At the PBEsol+D3 level, KAlTe2 (space group Immm) (remark: doubtful: it includes the strain energy of another functional's geometry) shows a formation energy of -0.68 eV/atom. According to PET-OMat-S (machine-learned potential), Cs2CaMn2Te4 (space group C2/m) (+0.8% (010) biaxial strain) has a volume per atom of 38.5 A^3/atom. According to DSH, Ag3InP2O8 (space group C2/m) (+3% (001) biaxial strain) has a calculated smallest valence-to-conduction band gap at the same k-point of 4.622 eV. According to PBEsol, Pb5S2Se2Te (space group R3m) (remark: doubtful: the gap is so narrow that the bands may be inverted) has an electron effective mass of 0.11 m₀. According to HSE06, Gd2Pd6In (space group P-3m1) has a frequency of the lowest Γ-point optical mode (negative values denote imaginary frequencies) of 61.37 cm-1. According to GLLB-SC, ordered WTe0.75Se1.25 (space group Cm) (remark: doubtful) has an electron effective mass of 0.52 m₀. According to PBEsol+DMFT, MnCo4Pd (space group P3m1) has a largest screened d-shell local moment in the paramagnetic phase of 1.795 μ_B, a maximum instantaneous local moment of a d shell of 2.680 μ_B and a ratio of the quasiparticle effective mass to the band mass of 2.343. At the optB86b-vdW level, VTiAs2 (space group Pmc21) shows a calculated electronic band gap of 0.00 eV. According to TM, Ba4Ga (space group I4/m) has a calculated electronic band gap of 0.00 eV. At the HSE06 level, In2AgAu3Sn3 (space group P3m1) (remark: doubtful) shows a DOS near E_F (about ±0.2 eV) of 0.259 states/eV per atom. At the PBE0 level, CaSrTi2O6 (space group P4/mmm) shows a calculated smallest valence-to-conduction band gap at the same k-point of 4.312 eV. At the optPBE-vdW level, CaCd (space group Pnma) shows a DOS near E_F (about ±0.2 eV) of 0.885 states/eV per atom. At the HSE06 level, KNbO3 (space group Amm2) (at 10 GPa) (remark: doubtful) shows a hole conductivity effective mass (directional harmonic mean) of 1.369 m₀. At the PET-OMat-S (machine-learned potential) level, Ni3AgCu4In4 (space group P3m1) shows a formation energy of 0.04 eV/atom. At the PBEsol level, AgAuGa2Se4 (space group Fmm2) shows a volume per atom of 24.5 A^3/atom. At the EAM (force field) level, TiW2Al5 (space group P4/mmm) (+1% uniaxial strain along [110], other dimensions held) shows a strain energy E_s of 0.919 meV per atom and a σ (uniaxial, tension positive) of 1.674 GPa.